Simulation summary

DFT (r2SCAN) gives the (101) Li2Ca2Ta3O10 surface (I4/mmm) a surface energy per unit area of 1.1 J/m^2. r2SCAN+rVV10 gives the (010) SrV2O6 surface (C2/m) a surface energy per unit area of 0.7 J/m^2. r2SCAN+rVV10 predicts that the (100) BaGa2SiTe6 surface (I222) has a surface energy per unit area of 0.3 J/m^2. r2SCAN+rVV10 gives the (01-13) Y2CuO2Cl3 surface (P3m1) (remark: perhaps lowered by a distortion) a surface energy per unit area of 0.5 J/m^2. r2SCAN+rVV10 gives the (100) KBaPt4 surface (F-43m) a surface energy per unit area of 1.4 J/m^2. DFT (r2SCAN) gives the (101) CuZnS2 surface (P-4m2) a surface energy per unit area of 0.6 J/m^2. r2SCAN+rVV10 gives the (0001) Pa2N2Te surface (P-3m1) a surface energy per unit area of 1.2 J/m^2. DFT (r2SCAN) predicts that the (100) B2 IrGa surface has a surface energy per unit area of 1.4 J/m^2. DFT (r2SCAN) gives the (311) Fe2TiSi surface (Fm-3m) (no spin) a surface energy per unit area of 3.7 J/m^2. r2SCAN+rVV10 predicts that the (211) RaHfS3 surface (Pm-3m) has a surface energy per unit area of 0.8 J/m^2. DFT (r2SCAN) predicts that the (11-22) Zr5Ir3Si surface (P63/mcm) has a surface energy per unit area of 1.5 J/m^2. DFT-PBE gives the (001) Ti2Os surface (I4/mmm) a surface energy per unit area of 1.9 J/m^2. r2SCAN+rVV10 predicts that the (0001) Ba3(BO3)P surface (P63/mmc) (remark: may be polar) has a surface energy per unit area of 0.9 J/m^2. DFT-PBE predicts that the (101) L10 PtCd surface has a surface energy per unit area of 1.0 J/m^2. DFT-PBE predicts that the (111) LaAu surface (Pm-3m) has a surface energy per unit area of 0.8 J/m^2. r2SCAN+rVV10 predicts that the (20-1) Rb2Zn3O4 surface (C2/c) has a surface energy per unit area of 0.7 J/m^2. DFT (r2SCAN) gives the (11-20) rhombohedral SmAlO3 surface a surface energy per unit area of 1.6 J/m^2. r2SCAN+rVV10 gives the (001) WOSe3 surface (P2/c) (another cut) a surface energy per unit area of 0.4 J/m^2. r2SCAN+rVV10 predicts that the (001) PtGeP surface (Pbca) (another cut) has a surface energy per unit area of 1.4 J/m^2. r2SCAN+rVV10 gives the (211) B2 YbRh surface a surface energy per unit area of 1.8 J/m^2. DFT (r2SCAN) gives the (110) surface of MgAuAs (F-43m) a surface energy per unit area of 0.7 J/m^2. r2SCAN+rVV10 predicts that the (001) Sc2Rh3Bi surface (P4/mmm) (another cut) has a surface energy per unit area of 1.0 J/m^2. r2SCAN+rVV10 gives the (001) CsRu2As2 surface (I4/mmm) (another cut) a surface energy per unit area of 0.7 J/m^2. DFT (r2SCAN) predicts that the (0001) TiRe4OsN2 surface (R-3m) (another cut) has a surface energy per unit area of 3.0 J/m^2. DFT-PBE gives the (331) LiLaSn surface (F-43m) (remark: may be polar) a surface energy per unit area of 0.6 J/m^2. r2SCAN+rVV10 predicts that the (111) surface of LiSc2Ru (Fm-3m) (another cut) has a surface energy per unit area of 1.4 J/m^2. DFT (r2SCAN) gives the (001) surface of IrPtGe (Pnma) a surface energy per unit area of 1.8 J/m^2. r2SCAN+rVV10 predicts that the (110) surface of Tl2AlF5 (P4/mmm) has a surface energy per unit area of 0.3 J/m^2. r2SCAN+rVV10 gives the (111) ZrAsS surface (P4/nmm) a surface energy per unit area of 0.7 J/m^2. r2SCAN+rVV10 gives the (0001) surface of BiTeI (P3m1) a surface energy per unit area of 0.1 J/m^2. r2SCAN+rVV10 gives the (001) LuAcSi surface (I4/mmm) a surface energy per unit area of 0.7 J/m^2. DFT (r2SCAN) gives the (01-18) eta-Hf3N2 surface a surface energy per unit area of 2.2 J/m^2.